First-principles data

1. Ga<sub>4</sub>InSbP<sub>4</sub> [No. 8]: PET-MAD-S 1.6+D3(BJ) (machine-learned potential) polycrystalline shear modulus in the Voigt-Reuss-Hill approximation 41.37 GPa, modulus of elasticity (Hill average) 103.9 GPa, maximum phonon frequency at Γ (simulation cell) 378.5 cm⁻¹, energy of mixing ΔE<sub>mix</sub> (reference states: InGa<sub>4</sub>Sb<sub>5</sub> and InGa<sub>4</sub>P<sub>5</sub>, both in space group Imm2) 30.65 meV per atom, Poisson's ratio (Voigt–Reuss–Hill average) 0.256, empirical-model Hv 6.246 GPa
2. AlBN<sub>2</sub> [No. 31]: PET-OMat-S (machine-learned potential) V/N 8.1 Å³/atom